First-principles data

- hexagonal SrAg<sub>3</sub>Ga<sub>2</sub> in P6/mmm, hexagonal: SG4 density of states within about 0.4 eV of the Fermi energy 0.454 states/eV per atom